{"compound": "Cs3H2F", "space_group": "Immm", "method": "r2SCAN", "calculated direct band gap [eV]": 3.189}
{"compound": "InSbO3 (11-20) surface", "space_group": "R3m", "system": "5.9 Å thick film", "method": "r2SCAN", "remark": "doubtful: the cells may differ in a second way, such as a distortion that only some of them made, so their differences needn't come from the stated change", "electron affinity [eV]": 3.55}
{"compound": "MgPt2In (100) surface", "space_group": "I4/mmm", "system": "6.2 Å thick film", "method": "r2SCAN", "calculated energy band gap [eV]": 0.00}
{"compound": "SrAu3Sn2", "space_group": "C2/m", "method": "HISS", "calculated energy band gap [eV]": 0.00}